Relaxed structures from a DFT study of In on Hf's site next to interstitial H in HfO2 (P21/c)

They can include metastable forms and reference structures, such as a clean host or a free molecule. Learned potentials proposed many of the starting structures, and made any amorphous part.

A periodic cell (HHf47InO96, charge -2), relaxed in r2SCAN:
145
Lattice="-4.2421 10.3633 -5.2226 4.2421 10.3633 5.2226 11.0983 -5.1817 -5.2226" pbc="T T T"
In 7.783 7.589 -8.918
O 6.15 6.457 -7.894
O 6.673 3.958 -7.708
O 6.648 9.155 -7.7
O 8.77 6.646 -7.165
O 8.478 1.716 -7.015
O 3.358 6.918 -7.002
Hf 5.114 2.842 -6.739
Hf -0.019 7.989 -6.745
Hf 5.146 7.971 -6.707
Hf 7.3 0.21 -6.31
Hf 2.201 5.407 -6.298
Hf 2.194 10.572 -6.31
Hf 7.299 10.58 -6.304
Hf 7.348 5.544 -6.25
O -1.197 9.476 -6.053
O 9.006 -0.884 -6.029
O 3.88 4.288 -6.016
O 9.017 4.279 -5.974
O 3.895 9.497 -6.031
O 9.021 9.468 -6.041
H 7.341 7.468 -5.769
O 10.794 -3.897 -5.397
O 5.733 1.329 -5.343
O 10.841 1.338 -5.327
O 0.603 6.521 -5.334
O 5.508 6.452 -5.268
O 10.866 6.502 -5.321
O 0.619 11.703 -5.348
O 5.738 11.723 -5.325
O 10.844 11.692 -5.338
O 6.205 3.832 -5.097
O 1.105 9.031 -5.101
O 6.147 9.125 -5.073
O -2.158 11.203 -4.512
O 8.034 0.847 -4.404
O 2.868 6.001 -4.366
O 2.921 11.242 -4.416
O 8.058 11.229 -4.407
O 7.985 5.89 -4.271
Hf 9.767 -0.235 -4.123
Hf 9.773 4.93 -4.115
Hf 4.644 4.956 -4.111
Hf 9.775 10.136 -4.145
Hf -0.489 10.166 -4.138
Hf 4.627 10.159 -4.115
Hf 9.809 15.361 -4.11
Hf 6.874 7.551 -3.814
Hf 6.871 2.374 -3.707
Hf 11.985 2.362 -3.698
Hf 11.982 7.546 -3.701
Hf 1.739 7.554 -3.686
Hf 6.893 12.747 -3.693
Hf 11.977 12.749 -3.684
Hf 1.765 12.752 -3.708
O 8.606 8.609 -3.464
O 8.595 -1.73 -3.4
O 3.472 3.421 -3.42
O 8.625 3.391 -3.417
O -1.635 8.635 -3.409
O 3.463 8.632 -3.421
O 3.501 13.821 -3.429
O 8.605 13.838 -3.417
O -1.539 13.851 -3.409
O 5.3 1.25 -2.736
O 10.412 1.265 -2.718
O 0.176 6.427 -2.714
O 5.292 6.436 -2.706
O 10.41 6.431 -2.722
O 0.266 11.612 -2.741
O 5.309 11.634 -2.724
O 10.412 11.62 -2.727
O 5.298 16.801 -2.726
O 5.785 -1.257 -2.5
O 0.679 3.918 -2.509
O 5.792 3.919 -2.491
O 10.912 3.923 -2.487
O 0.668 9.1 -2.477
O 5.784 9.112 -2.503
O 10.896 9.105 -2.505
O 0.734 14.292 -2.49
O 5.802 14.298 -2.496
O 2.497 1.717 -1.826
O 7.598 1.734 -1.784
O 12.729 1.718 -1.799
O 2.489 6.918 -1.785
O 7.602 6.93 -1.808
O 12.715 6.904 -1.804
O 2.524 12.091 -1.793
O 7.624 12.092 -1.803
O 2.501 17.266 -1.808
Hf -0.893 2.799 -1.517
Hf 4.213 2.803 -1.524
Hf 9.331 2.8 -1.514
Hf -0.909 8.003 -1.503
Hf 4.235 7.981 -1.536
Hf 9.319 7.974 -1.538
Hf -0.874 13.152 -1.549
Hf 4.231 13.177 -1.524
Hf 1.319 0.225 -1.098
Hf 1.311 5.39 -1.085
Hf 6.447 5.417 -1.109
Hf 11.558 5.396 -1.075
Hf 1.335 10.579 -1.092
Hf 6.445 10.581 -1.106
Hf 1.325 15.764 -1.085
O 3.048 4.322 -0.823
O 8.172 4.332 -0.826
O 13.264 4.303 -0.798
O 3.058 9.501 -0.817
O 8.172 9.507 -0.835
O 3.05 14.688 -0.812
O 4.878 6.529 -0.114
O 9.98 6.518 -0.113
O 4.872 11.692 -0.126
O 0.211 3.867 0.075
O 5.366 3.855 0.106
O 10.476 3.857 0.122
O 0.266 9.021 0.125
O 5.367 9.028 0.108
O 10.468 9.021 0.115
O 0.255 14.209 0.116
O 5.342 14.203 0.111
O 0.243 19.378 0.114
O 2.064 6.046 0.808
O 7.179 6.045 0.806
O 12.291 6.046 0.824
O 2.077 11.229 0.812
O 7.174 11.212 0.801
O 2.058 16.416 0.817
Hf 3.801 4.97 1.084
Hf 8.908 4.972 1.087
Hf 3.791 10.138 1.081
Hf 8.903 10.144 1.079
Hf 3.781 15.326 1.092
Hf 6.003 7.555 1.52
Hf 11.13 7.557 1.54
Hf 5.999 12.728 1.511
O 2.608 8.637 1.802
O 7.728 8.63 1.784
O 2.603 13.819 1.798
O 4.43 6.436 2.5
O 4.427 11.617 2.474
O 4.917 9.094 2.715
Hf 3.345 7.994 3.707

A periodic cell (HHf47InO96, charge +1, net moment 1 μB), relaxed in HSEsol:
145
Lattice="-4.2175 10.3054 -5.1754 4.2175 10.3054 5.1754 11.0328 -5.1527 -5.1754" pbc="T T T"
Hf 7.698 7.514 -8.844
O 6.14 6.403 -7.868
O 6.62 3.902 -7.66
O 6.63 9.054 -7.665
O 8.421 1.7 -6.963
O 3.358 6.886 -6.96
O 8.432 6.874 -6.955
Hf 5.064 2.796 -6.683
Hf -0.008 7.945 -6.688
Hf 5.072 7.952 -6.684
Hf 7.265 5.363 -6.251
Hf 7.258 10.512 -6.255
Hf 7.257 0.212 -6.241
Hf 2.208 5.398 -6.241
Hf 2.18 10.512 -6.243
O 8.948 -0.924 -5.972
O 3.913 4.317 -5.985
O 8.984 4.305 -5.983
O -1.173 9.46 -5.995
O 3.9 9.459 -5.961
O 8.985 9.454 -5.991
O 10.79 -3.819 -5.285
O 5.705 1.329 -5.278
O 10.778 1.298 -5.286
O 0.623 6.483 -5.279
O 5.71 6.485 -5.277
O 0.631 11.64 -5.299
O 5.702 11.633 -5.269
O 10.783 11.635 -5.279
O 10.837 6.497 -5.245
O 6.196 3.823 -5.071
O 1.113 8.979 -5.078
O 6.194 8.98 -5.069
O 8.001 0.852 -4.373
O 2.92 6.013 -4.354
O 7.998 6.006 -4.36
O 7.989 11.149 -4.359
O -2.175 11.155 -4.365
O 2.893 11.154 -4.298
Hf 9.715 -0.224 -4.104
Hf 4.643 4.95 -4.097
Hf 9.712 4.933 -4.095
Hf -0.456 10.089 -4.1
Hf 4.627 10.094 -4.086
Hf 9.698 10.1 -4.106
Hf 9.719 15.251 -4.108
Hf 11.912 2.348 -3.66
Hf 6.832 2.362 -3.664
Hf 1.738 7.523 -3.658
Hf 6.83 7.519 -3.665
Hf 1.718 12.692 -3.713
Hf 6.845 12.668 -3.671
Hf 11.903 12.67 -3.666
Hf 11.831 7.581 -3.644
O 8.544 -1.71 -3.377
O 3.483 3.426 -3.409
O 8.549 3.425 -3.391
O -1.646 8.584 -3.401
O 3.457 8.592 -3.374
O 8.562 8.571 -3.398
O -1.607 13.729 -3.404
O 3.481 13.706 -3.364
O 8.549 13.742 -3.402
O 10.349 1.239 -2.688
O 5.276 1.251 -2.694
O 0.186 6.382 -2.693
O 5.266 6.416 -2.686
O 10.343 6.406 -2.663
O 10.341 11.545 -2.689
O 0.196 11.585 -2.743
O 5.258 11.573 -2.675
O 5.281 16.708 -2.69
O 5.766 -1.241 -2.48
O 0.679 3.898 -2.494
O 5.766 3.914 -2.486
O 10.835 3.893 -2.479
O 0.62 9.008 -2.532
O 10.838 9.047 -2.474
O 5.757 9.072 -2.483
O 0.697 14.203 -2.478
O 5.795 14.233 -2.486
O 12.726 6.767 -1.89
O 2.487 1.739 -1.77
O 7.555 1.724 -1.763
O 12.638 1.724 -1.765
O 7.548 6.89 -1.764
O 7.546 12.051 -1.769
O 2.494 17.18 -1.781
O 2.457 6.919 -1.748
O 2.401 12.179 -1.58
Hf -0.843 2.801 -1.528
Hf 4.203 2.795 -1.522
Hf 9.272 2.78 -1.508
Hf -0.908 7.924 -1.515
Hf 9.26 7.937 -1.493
Hf 4.184 7.965 -1.499
Hf -0.89 13.081 -1.524
Hf 4.336 13.136 -1.498
Hf 1.329 0.215 -1.068
Hf 11.457 5.327 -1.074
Hf 1.319 5.372 -1.079
Hf 6.392 5.373 -1.082
In 1.255 10.386 -1.088
Hf 6.407 10.517 -1.07
H 1.992 12.94 -1.131
Hf 1.314 15.7 -1.081
O 3.05 4.322 -0.823
O 8.114 4.3 -0.803
O 13.187 4.285 -0.806
O 3.095 9.538 -0.757
O 8.127 9.474 -0.818
O 3.021 14.565 -0.807
O 4.837 6.486 -0.1
O 9.918 6.471 -0.097
O 4.85 11.653 -0.086
O 0.248 3.822 0.089
O 5.325 3.825 0.1
O 10.409 3.825 0.105
O 0.201 8.919 0.126
O 5.356 8.972 0.113
O 10.402 8.971 0.107
O 0.248 14.145 0.086
O 5.346 14.148 0.096
O 0.235 19.288 0.099
O 2.036 5.988 0.817
O 7.121 5.983 0.817
O 12.238 6.049 0.756
O 7.128 11.143 0.823
O 2.049 16.321 0.793
Hf 3.758 4.948 1.076
Hf 8.837 4.935 1.079
Hf 3.834 10.059 1.123
Hf 8.854 10.094 1.084
O 2.041 11.14 1.149
Hf 3.754 15.247 1.072
Hf 5.981 7.504 1.513
Hf 11.051 7.521 1.51
Hf 5.989 12.669 1.517
O 2.625 8.549 1.771
O 7.703 8.564 1.766
O 2.576 13.757 1.786
O 4.411 6.395 2.49
O 4.443 11.548 2.493
O 4.91 9.046 2.698
Hf 3.322 7.938 3.666

A periodic cell (HHf47InO96), relaxed in HSEsol:
145
Lattice="-4.2175 10.3054 -5.1754 4.2175 10.3054 5.1754 11.0328 -5.1527 -5.1754" pbc="T T T"
Hf 7.697 7.513 -8.842
O 6.132 6.402 -7.866
O 6.618 3.903 -7.661
O 6.631 9.058 -7.663
O 8.412 1.722 -6.955
O 3.34 6.915 -6.936
O 8.416 6.881 -6.949
Hf 5.063 2.786 -6.687
Hf -0.016 7.947 -6.685
Hf 5.074 7.951 -6.686
Hf 7.26 0.209 -6.25
Hf 7.259 5.361 -6.251
Hf 2.206 5.401 -6.242
Hf 2.181 10.515 -6.249
Hf 7.272 10.509 -6.25
O 8.986 -0.843 -5.987
O 3.917 4.324 -6.002
O 8.97 4.3 -5.989
O -1.177 9.463 -5.994
O 3.912 9.478 -5.984
O 9.002 9.453 -5.993
O 10.782 -3.83 -5.276
O 5.702 1.327 -5.281
O 10.78 1.301 -5.282
O 0.619 6.486 -5.274
O 5.699 6.485 -5.281
O 0.629 11.641 -5.302
O 5.711 11.628 -5.271
O 10.788 11.627 -5.283
O 10.738 6.487 -5.248
O 6.189 3.818 -5.072
O 1.112 8.983 -5.077
O 6.196 8.975 -5.074
O 7.987 0.841 -4.355
O 2.91 5.997 -4.351
O 7.972 5.982 -4.351
O 7.997 11.13 -4.352
O -2.18 11.15 -4.364
O 2.893 11.147 -4.304
Hf 9.715 -0.214 -4.103
Hf 4.638 4.944 -4.101
Hf 9.709 4.938 -4.098
Hf -0.453 10.095 -4.093
Hf 4.629 10.089 -4.092
Hf 9.726 10.075 -4.104
Hf 9.715 15.246 -4.099
Hf 6.833 2.362 -3.661
Hf 11.905 2.352 -3.658
Hf 1.737 7.525 -3.655
Hf 6.833 7.515 -3.666
Hf 1.723 12.694 -3.72
Hf 6.852 12.657 -3.678
Hf 11.907 12.667 -3.666
Hf 11.902 7.492 -3.641
O 8.559 -1.735 -3.403
O 3.477 3.419 -3.413
O 8.551 3.414 -3.392
O -1.637 8.581 -3.406
O 3.478 8.559 -3.414
O 8.563 8.561 -3.407
O -1.61 13.725 -3.406
O 3.492 13.715 -3.386
O 8.567 13.707 -3.417
O 5.274 1.247 -2.695
O 10.35 1.242 -2.684
O 0.179 6.385 -2.69
O 5.278 6.399 -2.694
O 10.342 6.39 -2.668
O 10.345 11.547 -2.694
O 0.194 11.594 -2.746
O 5.259 11.567 -2.682
O 5.275 16.709 -2.685
O 5.765 -1.242 -2.482
O 0.68 3.9 -2.492
O 5.759 3.908 -2.485
O 10.841 3.901 -2.473
O 0.631 9.022 -2.518
O 5.765 9.066 -2.492
O 10.837 9.058 -2.483
O 0.696 14.208 -2.484
O 5.802 14.234 -2.49
O 2.479 1.731 -1.774
O 7.549 1.738 -1.752
O 12.639 1.731 -1.759
O 2.461 6.902 -1.759
O 7.553 6.896 -1.764
O 7.541 12.05 -1.766
O 2.484 17.183 -1.774
O 12.623 6.901 -1.734
O 2.418 12.187 -1.66
Hf -0.891 2.788 -1.509
Hf 4.195 2.794 -1.525
Hf 9.282 2.788 -1.507
Hf -0.903 7.934 -1.512
Hf 9.283 7.94 -1.508
Hf 4.197 7.95 -1.511
Hf -0.884 13.064 -1.512
Hf 4.341 13.14 -1.512
Hf 1.314 0.211 -1.075
Hf 1.309 5.365 -1.08
Hf 6.399 5.376 -1.082
Hf 11.476 5.361 -1.067
Hf 6.402 10.507 -1.066
H 2.015 12.906 -1.143
Hf 1.314 15.688 -1.079
In 1.283 10.409 -1.037
O 3.043 4.315 -0.821
O 8.12 4.312 -0.812
O 13.206 4.314 -0.82
O 3.135 9.503 -0.834
O 8.131 9.471 -0.821
O 3.028 14.564 -0.809
O 4.837 6.483 -0.101
O 9.917 6.481 -0.093
O 4.858 11.663 -0.098
O 0.243 3.814 0.097
O 5.322 3.828 0.095
O 10.405 3.818 0.107
O 0.187 8.912 0.128
O 5.356 8.977 0.111
O 10.41 8.973 0.105
O 0.274 14.11 0.092
O 5.348 14.15 0.094
O 0.237 19.278 0.099
O 2.033 5.987 0.82
O 7.12 5.992 0.817
O 12.197 5.98 0.837
O 7.128 11.143 0.823
O 2.047 16.306 0.805
O 2.056 11.165 0.884
Hf 3.753 4.944 1.078
Hf 8.844 4.943 1.073
Hf 3.758 10.098 1.078
Hf 8.853 10.092 1.078
Hf 3.759 15.238 1.082
Hf 5.966 7.519 1.51
Hf 11.051 7.517 1.512
Hf 5.971 12.665 1.52
O 2.606 8.561 1.762
O 7.699 8.567 1.77
O 2.596 13.734 1.787
O 4.405 6.398 2.487
O 4.412 11.554 2.492
O 4.893 9.053 2.693
Hf 3.327 7.946 3.66

A periodic cell (HHf47InO96, charge -2), relaxed in HSEsol:
145
Lattice="-4.2175 10.3054 -5.1754 4.2175 10.3054 5.1754 11.0328 -5.1527 -5.1754" pbc="T T T"
In 7.739 7.545 -8.835
O 6.117 6.419 -7.824
O 6.632 3.934 -7.647
O 6.612 9.105 -7.639
O 8.715 6.614 -7.095
O 8.422 1.715 -6.946
O 3.338 6.887 -6.931
Hf 5.084 2.822 -6.68
Hf -0.018 7.943 -6.685
Hf 5.129 7.923 -6.647
Hf 2.183 10.511 -6.25
Hf 7.256 0.206 -6.249
Hf 2.188 5.376 -6.238
Hf 7.295 5.507 -6.198
Hf 7.255 10.519 -6.244
O 8.961 -0.869 -5.98
O 3.862 4.27 -5.966
O -1.183 9.436 -6.004
O 8.971 9.421 -5.99
O 3.883 9.453 -5.982
O 8.964 4.262 -5.927
H 7.268 7.438 -5.756
O 10.731 -3.876 -5.343
O 5.702 1.323 -5.285
O 10.78 1.331 -5.27
O 0.602 6.486 -5.277
O 10.804 6.467 -5.266
O 0.618 11.638 -5.29
O 10.781 11.627 -5.281
O 5.706 11.659 -5.267
O 5.476 6.415 -5.21
O 6.169 3.812 -5.058
O 1.097 8.98 -5.062
O 6.113 9.076 -5.029
O -2.155 11.133 -4.463
O 7.982 0.833 -4.357
O 2.897 11.168 -4.368
O 8.006 11.159 -4.36
O 2.844 5.955 -4.317
O 7.936 5.867 -4.24
Hf 9.713 -0.233 -4.087
Hf 4.615 4.926 -4.073
Hf 9.713 4.909 -4.084
Hf -0.486 10.112 -4.102
Hf 4.6 10.104 -4.079
Hf 9.717 10.079 -4.108
Hf 9.751 15.276 -4.079
Hf 6.827 7.511 -3.774
Hf 6.83 2.363 -3.67
Hf 11.912 2.351 -3.663
Hf 11.91 7.506 -3.666
Hf 1.753 12.683 -3.672
Hf 6.85 12.678 -3.657
Hf 1.728 7.514 -3.65
Hf 11.904 12.679 -3.649
O 8.554 -1.73 -3.373
O 3.46 3.387 -3.395
O 8.576 3.371 -3.391
O -1.62 8.576 -3.386
O 3.449 8.574 -3.396
O 8.56 8.553 -3.436
O 3.487 13.733 -3.405
O 8.561 13.75 -3.392
O -1.526 13.761 -3.389
O 5.272 1.242 -2.701
O 10.351 1.258 -2.685
O 0.176 6.39 -2.681
O 5.262 6.399 -2.674
O 10.35 6.395 -2.689
O 0.265 11.546 -2.708
O 5.28 11.568 -2.69
O 10.352 11.553 -2.693
O 5.27 16.707 -2.691
O 5.751 -1.249 -2.484
O 0.674 3.896 -2.493
O 5.755 3.897 -2.474
O 10.846 3.902 -2.473
O 0.66 9.051 -2.464
O 5.748 9.061 -2.486
O 10.831 9.054 -2.488
O 0.726 14.215 -2.475
O 5.767 14.22 -2.481
O 2.475 1.719 -1.801
O 7.548 1.737 -1.761
O 12.648 1.718 -1.776
O 2.466 6.891 -1.76
O 7.549 6.9 -1.789
O 12.633 6.877 -1.781
O 2.502 12.035 -1.77
O 7.573 12.033 -1.779
O 2.48 17.181 -1.784
Hf -0.886 2.781 -1.505
Hf 4.19 2.783 -1.51
Hf 9.278 2.784 -1.501
Hf 4.21 7.934 -1.522
Hf 9.265 7.928 -1.526
Hf -0.904 7.956 -1.492
Hf -0.869 13.076 -1.537
Hf 4.207 13.102 -1.512
Hf 1.309 0.221 -1.087
Hf 1.303 5.358 -1.072
Hf 6.407 5.384 -1.096
Hf 11.488 5.365 -1.064
Hf 1.325 10.518 -1.08
Hf 6.405 10.518 -1.093
Hf 1.316 15.674 -1.072
O 3.04 4.312 -0.825
O 8.132 4.32 -0.824
O 13.191 4.288 -0.799
O 3.046 9.459 -0.817
O 8.13 9.464 -0.831
O 3.039 14.618 -0.812
O 4.852 6.493 -0.104
O 9.923 6.483 -0.103
O 4.845 11.627 -0.117
O 0.211 3.841 0.07
O 5.333 3.832 0.098
O 10.413 3.835 0.112
O 0.26 8.971 0.115
O 5.333 8.976 0.1
O 10.405 8.97 0.107
O 0.251 14.129 0.108
O 5.309 14.123 0.103
O 0.239 19.268 0.103
O 2.046 6.002 0.808
O 7.132 6.001 0.806
O 12.212 6 0.822
O 7.124 11.137 0.803
O 2.058 11.156 0.811
O 2.04 16.313 0.817
Hf 3.779 4.944 1.073
Hf 8.858 4.948 1.076
Hf 3.769 10.083 1.069
Hf 8.852 10.089 1.069
Hf 3.761 15.242 1.081
Hf 5.967 7.515 1.509
Hf 11.067 7.517 1.531
Hf 5.962 12.658 1.499
O 2.599 8.578 1.778
O 7.69 8.571 1.762
O 2.595 13.731 1.775
O 4.406 6.4 2.486
O 4.402 11.551 2.458
O 4.886 9.044 2.682
Hf 3.327 7.946 3.671
